First-principles data

Within optB88-vdW on rev-vdW-DF2 geometries, an ordered monolayer of the carboxylic acid C12H22O2 (R-COOH → RCOO* + H*, R = undec-10-enyl, H* on a surface anion) on anatase-type TiO2 with a clean exposed (101) plane (Γ = 2.58 molecules nm⁻², 1/cell) (remark: not checked against measurements) is found to have a reaction energy per molecule (from the uncoated surface and the gas, negative if favourable) of -2.48 eV.